r2SCAN+rVV10//rev-vdW-DF2 predicts that the reaction Mo(N(CH3)2)4(NH2)* + H* → Mo(N(CH3)2)3(NH2)* + HN(CH3)2* on Mo/N-terminated β-Mo2N(001) (remark: this method puts whole depositions too far uphill; may include the slab's own magnetism) has a reaction energy (each species adsorbed separately) of -0.52 eV. r2SCAN + transition-state theory with a kT/h prefactor predicts that the arsenic dangling bond with two Ga back-bond neighbors near the interface between Al2O3 and As-terminated GaAs(001) (0.7 Å into the GaAs from interface 1, the upper As-terminated (001) face of GaAs against Al2O3, total charge 0, reaction: As-H → bare As + H on a nearby anion) (remark: one path at one site in one model; not checked against measurements) has a log10 of the zero-point-corrected forward rate per second (at 125 °C) of -5.5 and a log10 of the zero-point-corrected forward rate per second (at 400 °C) of 2.2. HSE06 ΔSCF on r2SCAN geometries predicts that an In atom (neighbours O at 2.02, 2.05, 2.14, 2.24 and 2.28 Å; nearest metal In at 3.13 Å) in amorphous In-Ga oxide (In:Ga = 3:1) (defect-free, quenched sample 8) (remark: not checked against measurements; a learned potential made the glass) has a core-level In 3d binding-energy shift (relative to its element's mean in the defect-free film) of 0.24 eV. r2SCAN gives vacancy-mediated migration of Mn in PtAl2 intermetallic in Fm-3m (on the Al sublattice, in a pair with one Al vacancy) (remark: this method missed its lab check) an activation energy of diffusion at a fixed vacancy concentration of 1.03 eV. TASK on r2SCAN geometries predicts that MgZnO2 (Pmc21) with Nb replacing 12.5% of the Mg atoms, i.e. 2.6×10²¹ Nb atoms per cm³ (ordered alloy, neutral dopants in a periodic supercell, undoped r2SCAN lattice parameters, without SOC) (remark: not checked against measurements) has a Fermi level above the conduction band edge (undoped host with as many electrons in jellium) of 1.511 eV. optB88-vdW//rev-vdW-DF2 gives the Langmuir–Hinshelwood reaction between Al(CH3CH(CH2)CH3)3* and RuCl4* yielding Al(CH3CH(CH2)CH3)3Cl* and RuCl3* on the Al/Ru-terminated RuAl(110) slab (remark: this method puts whole depositions too far uphill) a reaction energy (each species adsorbed separately) of 1.09 eV. rev-vdW-DF2//r2SCAN+rVV10 gives initially bare W(110), after adsorbing 14.2 S per nm² (0.85 nm² cell) (remark: a rebuilt layer, which a real surface needn't reach; r2SCAN+rVV10 missed its lab check on level shifts) a work function of 6.37 eV and a change in work function from the unmodified surface of 1.37 eV. PBEsol on HSE06 geometries predicts that the complex formed by a substitutional P impurity at the Si site and a vacancy on the C sublattice in 3C-SiC (3C polytype, charge +2, spin 1/2, about C3v symmetry, nucleus: Si with 4 C at 1.88 to 1.89 Å, 4.43 Å from the atom with the most spin, mean of 3 alike) (remark: the isotropic part lacks core polarization) has an isotropic ²⁹Si hyperfine coupling a of -5.80 MHz and an axial ²⁹Si hyperfine coupling b (A∥ = a + 2b) of -0.46 MHz. r2SCAN gives an O atom (bonded to 3 In and 1 Zn at 1.95 to 2.26 Å) in amorphous In-Zn oxide (In:Zn = 2:1) (defect-free, quenched sample 6) (remark: such values missed their lab check; a learned potential made the glass) a quadrupole coupling C_Q of ¹⁷O of 2.15 MHz and a field-gradient asymmetry η of 0.73. ωB97M-V//ωB97X-D3(BJ) gives the gas-phase abstraction Cu(iPr-amd) + Cl → Cu(CH3CH(CH3)NC(CH2)NCH(CH3)CH3) + HCl (iPr-amd: N,N'-diisopropylacetamidinate) a Eckart tunneling factor at the highest transition state (100 °C) of 1, a Eckart tunneling factor at the highest transition state (200 °C) of 1, a Eckart tunneling factor at the highest transition state (300 °C) of 1 and a Eckart tunneling factor at the highest transition state (400 °C) of 1. r2SCAN on r2SCAN+rVV10 geometries gives a C atom (bonded to 3 H and C; one of 2 alike) of intact adsorbed SiH3(NEt2) on Ru(0001), with a full layer of H in fcc hollows (coverage 0.99 per nm²) (remark: the hole is probably overscreened in this small cell) a Bader charge of C (with the core hole, counting its charge) of -1.10 e and an adsorbate's gain of Bader electrons with the core hole (which overstates the charge transfer) of 0.38. optB86b-vdW predicts that monolayer boron phosphide on a polar monolayer of α-In2Se3-type Ga2S3 (2×2 on √3×√3 cells, rotated by 30°, the polar layer strained to fit, the polar layer's dipole away from boron phosphide, which lies on its sixfold side) (remark: not checked against measurements; rough, as the gap is nearly or fully closed) has an interlayer spacing between the facing atomic planes of 3.520 Å and an electrostatic potential step (vacuum above minus below) of -1.052 V.